At the r2SCAN+rVV10 level, a Si atom (in C6H14NSi; bonded to 2 H and N, and to N of the surface) of reacted SiH3(NiPr2) (split into C6H14NSi (on N and Si), H (on Si) and 2 × H (on N)) on bare (0001)-oriented β-Si3N4 surface (surface concentration Γ = 0.67 nm⁻²) (remark: the surface is metastable, as it has a lower form; other products may be lower) shows a Si-H bond length (min) of 1.47 Å, a length of the longest silicon–hydrogen bond of 1.49 Å, a bonded Si–N distance of 1.74 Å, an adsorbate–surface Si–N bond length of 1.78 Å and a height relative to the topmost heavy atom of the surface before adsorption of 1.6 Å. At the r2SCAN+rVV10 level, a Si atom (in C8H23N2Si; bonded to 2 H and 2 N, and to 2 Ru of the surface) of reacted SiH2(NEt2)2 (turned into C8H23N2Si (with H from the slab, on Ru)) on H/Ru(0001) (1 ML, fcc hollow) (surface concentration Γ = 0.63 nm⁻²) (remark: other products may be lower) shows a Si-H bond length (min) of 1.64 Å, a length of the longest silicon–hydrogen bond of 1.70 Å, a Si-N bond length (min) of 1.72 Å, a length of the longest silicon–nitrogen bond of 1.96 Å, a shortest Si–Ru bond length to the surface of 2.34 Å and a maximum bond length r_max(Si–Ru_surf) of 2.44 Å.